Simulation summary

Crystal & System & Functional & Remark & Result \\
\hline
the gas-phase dissociative electron attachment e⁻ + MgClI → MgI⁻ + Cl & - & ωB97M-V//ωB97X-D3(BJ) & not checked against measurements & minimum energy thermochemically required for the reaction at 0 K 2.95 eV \\
gaseous Ta(CH2Ph)Cl4⁻ & doublet, anion of: (benzyl)tetrachlorotantalum & ωB97X-D3(BJ) & - & stockholder (Hirshfeld) charge on Ta 0.45 e; Hirshfeld charge on the benzyl ligand -0.33 e; least positive chlorine partial atomic charge (Hirshfeld) -0.31 e; maximum Hirshfeld atomic charge q_max(Cl) -0.22 e; Hirshfeld atomic spin population of tantalum 0.78; Hirshfeld spin population on the benzyl ligand 0.05 \\
SiH3(NEt2) adsorbed on bare Cu(111) & 1.14 intact molecules per nm² & rev-vdW-DF2 & the same calculation in r2SCAN+rVV10 missed its lab check & Ead (negative values indicate attraction to the surface) -0.92 eV \\
the Σ19 (32-50) twin boundary in WC-type TaN & - & RPBE & not checked against measurements; a lower structure may exist & specific grain boundary energy 1.833 J/m^2 \\